| compound | space group | method | result |
|---|---|---|---|
| Ba2MgPd3Sn4 | P-4m2 | r2SCAN meta-GGA | unscreened intraband plasma energy 4.29 eV; lowest bare plasma energy over all polarisations 3.18 eV; lowest bulk plasmon energy 11.45 eV; Q_LSP (−ε′/ε″) at 633 nm 0.71; solar absorptance αs (opaque) 40 %; visible light transmission (VLT) through a 10 nm film 48 % |
| orthorhombic InGa2Sn | Cmcm | r2SCAN meta-GGA | unscreened intraband plasma energy 7.36 eV; lowest bare plasma energy over all polarisations 6.71 eV; lowest bulk plasmon energy 12.80 eV; Q_LSP (−ε′/ε″) at 633 nm 1.4; solar absorptance αs (opaque) 15 %; visible light transmission (VLT) through a 10 nm film 9 % |
| NaSnVO5 | C2/c | r2SCAN meta-GGA | shortest V–O distance 1.71 Å; shortest Sn–O distance 1.96 Å; shortest Na–O distance 2.25 Å |
| Na2Co(SeO4)2·2H2O | P-1 | r²SCAN+U shifted to the HSE06 gap | 589 nm refractive index along an indicatrix axis inclined at 25° to a 1.70; refractive index at 589 nm at 43° to the c axis 1.71; principal refractive index at 589 nm (44° from b) 1.72 |